First-principles data

amorphous In-Ga-Zn oxide (In:Ga:Zn = 5:1:6), O atom (bonded to 2 In and 1 Zn; 3.26 Å from the defect) at interstitial H (charge -1; as H on metal; nearest metals Zn at 1.6 Å, In at 2.0 Å, Zn at 3.0 Å, Ga at 3.1 Å and Zn at 3.2 Å) by r2SCAN meta-GGA (remark: such values missed their lab check; a learned potential made the glass; usually not the lowest form at this charge) => ¹⁷O quadrupole coupling C_Q (eQV_zz/h) 3.78 MHz, quadrupolar asymmetry parameter η<sub>Q</sub> 0.42
the reaction Mo(CH2CHCH2)* + O* → Mo* + CH2CH(CH2)O* on Mo(111) by harmonic transition-state theory on RPBE//rev-vdW-DF2 (remark: the saddle has no imaginary mode on a rigid slab; the saddle is only one stage's, and another may be higher; DFT didn't follow the whole path) => log10 of the forward rate constant in s⁻¹ at 200 °C, per site at unit coverages -11.6, log10 of the forward rate constant in s⁻¹ at 300 °C, per site at unit coverages -7.5, log10 of the forward rate constant in s⁻¹ at 400 °C, per site at unit coverages -4.6, common logarithm of the rate constant of the back reaction in s⁻¹ per site, at 300 °C and unit coverages 5.6
porous OSG (SiCOH) network of composition Si<sub>27</sub>C<sub>18</sub>O<sub>45</sub>H<sub>54</sub> with three Si atoms for every two methyl groups, reaction Si-CH3 + H2O → Si-OH + CH4 of one molecule with one Si-CH3 bond, at one 1.84 Å bond picked as typical, with the attacked Si bonded to 3 O and 1 C, and the leaving C to 3 H and 1 Si at angles of 110°, 111° and 111° to the bond by r2SCAN on r2SCAN+rVV10 geometries (remark: barely checked against measurements; the glass is a bond-switching model; probably about 0.2 eV too low, to judge by coupled cluster on molecules) => TS energy (relative to the isolated molecule and bare glass) 1.93 eV, E<sub>a</sub> (from the molecule's lowest state next to the bond) 2.28 eV
amorphous TiO2 with 4.1 OH per nm², reaction O-H* + Ru(tmm)(CO)3 → O-Ru(CO)3(tmm·H)* (Ru(tmm)(CO)3 = tricarbonyl(trimethylenemethane)ruthenium), 1.46 nm² cell by r2SCAN+rVV10 (remark: not checked against measurements; one patch of a glass that a learned potential made) => ΔE, separated reactants → adsorbed products -1.17 eV
a-InGaZnO (In:Ga:Zn = 2:1:2), O atom (bonded to 1 In, 1 Ga and 1 Zn; 3.44 Å from the defect) at an O vacancy holding one H (charge +1; as H on metal; the missing O was bonded to 2 In and 2 Zn; nearest metals In at 2.1 Å, In at 2.3 Å, Zn at 2.5 Å, Zn at 3.1 Å and In at 3.7 Å) by r2SCAN meta-GGA (remark: such values missed their lab check; a learned potential made the glass) => ¹⁷O quadrupole coupling C_Q (eQV_zz/h) 4.17 MHz, quadrupolar asymmetry parameter η<sub>Q</sub> 0.35
amorphous InGaZnO<sub>4</sub>, O atom (neighbours Ga at 1.88 Å (which has 4 O), In at 2.06 Å (5 O), In at 2.10 Å (5 O); 2.52 Å from the defect) at an O vacancy holding one H (charge -1; as H on metal; the missing O was bonded to 1 In, 1 Ga and 1 Zn; nearest metals In at 1.9 Å, Ga at 2.1 Å, Zn at 2.1 Å, Ga at 2.8 Å and Ga at 3.2 Å) by HSE06 on r2SCAN geometries (remark: such values missed their lab check; a learned potential made the glass; it may ionize in a larger cell; metals trap two of the electrons, and in HSE06 such forms are almost never as stable as charge +1) => ¹⁷O quadrupole coupling C_Q (eQV_zz/h) 5.16 MHz, quadrupolar asymmetry parameter η<sub>Q</sub> 0.25
Au (Fm-3m), magnesium on the gold sublattice at the γ<sub>us</sub> configuration for (111) slip by 1/6[11-2] by r2SCAN meta-GGA => Bader charge of Mg at the site nearest the fault plane 1.66 e, d<sub>min</sub>(Mg–X) at the site nearest the fault plane, X = any neighboring atom 2.827 Å, Bader charge of Mg far from the fault 1.66 e, shortest bond length of Mg in the bulk-like region away from the fault 2.89 Å, ΔV<sub>rel</sub> at a site remote from the fault plane -0.9 Å³
P on N's site in free-standing monolayer h-BN by HSE06 hybrid DFT (remark: the electrons may not be bound; the conduction band edge is a weakly bound state; such values missed their lab check) => trap depth E<sub>c</sub> − E<sub>t</sub> (−/0) -0.31 eV
molybdenum phosphide MoP (P-6m2), freestanding 3.08 nm thick membrane with (10-10) surface orientation, made, 22 atomic layers, unlike faces with the top one P-terminated, 300 K, current along [0001] by RPBE on rescaled r2SCAN geometries (remark: not checked against measurements) => Sharvin conductance per unit width with E<sub>F</sub> shifted by -0.2 eV 25.2 G₀/nm, Sharvin conductance per unit width with E<sub>F</sub> shifted by -0.1 eV 23.5 G₀/nm, Sharvin conductance per unit width with E<sub>F</sub> shifted by +0.1 eV 22.3 G₀/nm, Sharvin conductance per unit width with E<sub>F</sub> shifted by +0.2 eV 21.4 G₀/nm
beta-WB (Cmcm), (010) top surface, current in that plane and perpendicular to [001], single crystal with fully diffuse surfaces by r2SCAN + a Boltzmann size-effect model (remark: not checked against measurements; its bulk resistivity comes from a calculation that missed its lab check) => electrical resistivity at T = 295 K for a square cross-section interconnect line with 5 nm width 37.4 micro-ohm cm, electrical resistivity at T = 295 K for a square cross-section interconnect line with 10 nm width 26.8 micro-ohm cm, electrical resistivity at T = 295 K for a square cross-section interconnect line with 20 nm width 21.5 micro-ohm cm
amorphous HfO2 with 6.7 OH per nm², reaction O-H* + Hf(MeCp)2Me2 → O-Hf(MeCp)Me2* + MeCpH (Hf(MeCp)2Me2 = dimethylbis(methylcyclopentadienyl)hafnium) at a full inhibitor layer of butanethiol (bound by BuSH + OH* → C4H9S* + H2O; 3.3 per nm²), less one molecule per cell,, 1.19 nm² cell by r2SCAN+rVV10 (remark: not checked against measurements; one patch of a glass that a learned potential made) => ΔE, separated reactants → adsorbed products -0.84 eV
Si(SiH<sub>3</sub>)<sub>2</sub>(OH)-H + H<sub>2</sub>O<sub>2</sub> reaction (aqueous Si-H oxidation, cluster model of Si), 3 further explicit waters, etchant at 1 mol/L, an alternative to the lowest path found, one-step oxidation by PBE0-D3(BJ)/SMD//B3LYP-D4 (remark: this method missed its lab check) => Gibbs energy of activation at 25 °C taken as the largest increase from the reactants or any preceding minimum 127.5 kJ/mol
β-Si<sub>3</sub>N<sub>4</sub>(0001) surface terminated with 6.0 NH<sub>2</sub> and 6.0 NH per nm², band of the antisymmetric Si-H stretch of SiH2 bonded to I and N (one mode per cell) at the reacting site after the step N-H* + SiH2I2 → N-SiH2I* + HI, 1.5 nm² cell by DFT (PBEsol) (remark: not checked against measurements; the product may have lower forms) => IR intensity per cell with the field normal to the surface 3.2 km/mol
the gas-phase dissociative electron attachment e⁻ + TiCpMe → TiMe⁻ + Cp by r2SCAN-D4//ωB97X-D3(BJ) (remark: not checked against measurements) => thermodynamic energy threshold E<sub>thr</sub> at 0 K 3.56 eV
Fe2P-type Pt<sub>2</sub>Ge, r2SCAN structure by r2SCAN+SOC => specific Sharvin conductance, (0001) plane 0.440 ×10¹⁵ S/m², specific Sharvin conductance, (10-10) plane 0.291 ×10¹⁵ S/m², specific Sharvin conductance, (11-20) plane 0.298 ×10¹⁵ S/m², specific Sharvin conductance, (10-11) plane 0.398 ×10¹⁵ S/m²
(0001)-oriented LaF<sub>3</sub> surface, reaction La* + 3 F* + 2 NMe3(g) → La vacancy + LaF3(NMe3)2(g) at a top La atom (originally bonded to 9 F), 1.33 nm² cell by rev-vdW-DF2//r2SCAN+rVV10 (remark: not checked against measurements) => total reaction energy per atom removed 3.40 eV